First-principles data

* HfMoTi2O8 (No. 21): TPSS maximum local spin moment 1.328 μB